Calculated properties

r²SCAN+U gives CoF<sub>6</sub>Np (R-3m, rhombohedral) a ⟨V<sub>Bader</sub>⟩(Co) of 9.1 Å³, a ⟨V<sub>Bader</sub>⟩(Np) of 17.1 Å³ and a ⟨V<sub>Bader</sub>⟩(F) of 16.8 Å³.
r²SCAN+rVV10 predicts that C8H18N2S (P-1) has a number of electrons in occupied 2p states per C atom of 3.1, a DOS-weighted average of E − E<sub>VBM</sub> over occupied C 2p states of -4.20 eV, a number of electrons in occupied 1s states per H atom of 0.7, a DOS-weighted average of E − E<sub>VBM</sub> over occupied H 1s states of -4.43 eV, a number of electrons in occupied 2p states per N atom of 3.8 and a DOS-weighted average of E − E<sub>VBM</sub> over occupied N 2p states of -2.62 eV.
DFT-r2SCAN predicts that Bi<sub>2</sub>Mo<sub>4</sub>O<sub>16</sub>Sr (C2/c, monoclinic) has a C<sub>46</sub> of 3.3 GPa.
DFT-r2SCAN predicts that Al<sub>3</sub>Pd<sub>4</sub>Y<sub>2</sub>Zn (P-4m2, tetragonal) has an electronic density of states at the Fermi level N(E<sub>F</sub>) of 0.64 per eV per atom.
DFT-HSE06 gives RbAg2F3 (Pmmn) a theoretical band gap E<sub>g</sub> of 2.06 eV.
r²SCAN+rVV10 gives Sr2N (R-3m) a CIELAB lightness of 54, a CIELAB a* of 2, a yellowness (b*) of -9 and a CIELAB chroma of 9.
r²SCAN+rVV10 predicts that As<sub>2</sub>Cd<sub>2</sub>Eu (P-3m1, trigonal) has an absorptive part of the interband relative permittivity at 0.5 eV of 10, an absorptive part of the interband relative permittivity at 0.75 eV of 9.3, an absorptive part of the interband relative permittivity at 1 eV of 6.7, an absorptive part of the interband relative permittivity at 1.25 eV of 4.5, an absorptive part of the interband relative permittivity at 1.5 eV of 4.1 and an absorptive part of the interband relative permittivity at 2 eV of 4.9.
DFT-r2SCAN predicts that Mg2Pd3As (R-3m) has a bulk modulus K of 120 GPa.
r²SCAN+U shifted to the HSE06 gap gives CrO<sub>8</sub>S<sub>2</sub>Tl (P-3, trigonal) an ordinary refractive index at 589 nm of 1.78 and an index of refraction for c-polarized light (589 nm) of 1.79.
DFT-r2SCAN gives Y2Rh2Si3 (Cmcm) a shear modulus of 75.8 GPa, a modulus of elasticity of 192 GPa, a Poisson's ratio σ of 0.27, a calculated density of 6.33 g/cm^3, a bulk modulus of 137 GPa and a universal anisotropy index A^U of 0.17.
DFT-r2SCAN predicts that AgRuSc<sub>2</sub> (P4/mmm, tetragonal) has a ⟨V<sub>Bader</sub>⟩(Sc) of 11.1 Å³, a ⟨V<sub>Bader</sub>⟩(Ru) of 24.9 Å³ and a ⟨V<sub>Bader</sub>⟩(Ag) of 25.7 Å³.
DFT-r2SCAN predicts that As<sub>2</sub>Hf<sub>6</sub>V (P-62m, hexagonal) has a real part of the dielectric function at 633 nm of -0.36 and an Im(ε) at 633 nm of 21.
DFT-r2SCAN gives N<sub>8</sub>Na<sub>4</sub>Np<sub>3</sub>Sc (C2/m, monoclinic) a closest Np–N contact distance of 2.05 Å, a closest Sc–N contact distance of 2.24 Å and a closest Na–N contact distance of 2.54 Å.
DFT-r2SCAN gives AsBa<sub>2</sub>Ge<sub>2</sub>In<sub>2</sub> (C2/m, monoclinic) a resistivity–mean free path product along the worst axis of 235 ×10⁻¹⁶ Ω m².
DFT-r2SCAN predicts that MgCr2SnSe6 (R3) has a closest Cr–Se contact distance of 2.53 Å, a closest Mg–Se contact distance of 2.63 Å and a closest Sn–Se contact distance of 2.67 Å.
DFT-r2SCAN predicts that La2PdAu2 (C2/m) has a CIELAB lightness of 73, a CIELAB a* of 7, a yellowness (b*) of 9 and a CIELAB chroma of 11.
DFT-r2SCAN predicts that ordered LiHf<sub>0.5</sub>Ti<sub>0.5</sub>RhSn (P-4m2, tetragonal) has a theoretical minimum vertical gap between the valence and conduction bands of 1.48 eV and a theoretical band-gap energy (incl. SOC) of 1.26 eV.
DFT-r2SCAN predicts that Al<sub>3</sub>La<sub>2</sub>Mn (R-3m, rhombohedral) has an absorptive part of the interband relative permittivity at 3 eV of 13 and an absorptive part of the interband relative permittivity at 5 eV of 8.2.
DFT-r2SCAN gives Al<sub>2</sub>CuY (R-3m, rhombohedral) a mean atomic volume of 17.9 Å³/atom.
DFT-r2SCAN gives Ag<sub>4</sub>ScZn<sub>5</sub> (P4/mmm, tetragonal) a C<sub>11</sub> of 116 GPa, a C<sub>12</sub> of 91.3 GPa, a C<sub>13</sub> of 92.3 GPa, a C<sub>33</sub> of 118 GPa, a C<sub>44</sub> of 62.6 GPa and a C<sub>66</sub> of 63.2 GPa.
DFT-HSE06 gives AgPdCl2F4 (P-1) a largest absolute integrated magnetization in any Ag atomic sphere of 0.49 Bohr magnetons and a largest absolute integrated magnetization in any Cl atomic sphere of 0.14 Bohr magnetons.
DFT-r2SCAN predicts that BLaPd<sub>6</sub> (R-3m, rhombohedral) has an unscreened plasma frequency of 3.32 eV, an RMS Fermi velocity of 4.64 ×10⁵ m/s, an electrical resistivity times electron MFP of 22.2 ×10⁻¹⁶ Ω m², a minimum unscreened plasma frequency of 2.86 eV, a maximum Drude plasma frequency of 4.09 eV and a ρλ product along the best axis of 14.5 ×10⁻¹⁶ Ω m².
DFT-r2SCAN gives BiHf<sub>2</sub>Pt<sub>9</sub> (P4/mmm, tetragonal) an enthalpy of formation of -0.76 eV/atom.
DFT-r2SCAN predicts that Ga<sub>4</sub>NiSr<sub>2</sub>Zn<sub>3</sub> (P-4m2, tetragonal) has an electric field gradient (EFG) V<sub>zz</sub> at strontium nuclei of 1.02 ×10²¹ V/m², an EFG asymmetry (Sr) of 0.72, a magnitude of C<sub>Q</sub>(Sr) of 7.52 MHz, a highest-frequency Sr NQR line of 1.20 MHz and an electric field gradient (EFG) V<sub>zz</sub> at nickel nuclei of 0.01 ×10²¹ V/m².